Simulation summary

Li2AgGa2 intermetallic (space group #166), (01-12) face | r2SCAN | surface energy 0.7 J m⁻²
cerium copper germanide CeCuGe (space group #194), (11-24) face | r2SCAN | surface energy 1.2 J m⁻²
(20-21)-oriented Nb4SiC2 surface (space group #194) | r2SCAN | surface energy 2.3 J m⁻²
barium gallium nitride Ba2GaN (space group #63), (130) face | r2SCAN (remark: perhaps lowered by a distortion) | surface energy 0.2 J m⁻²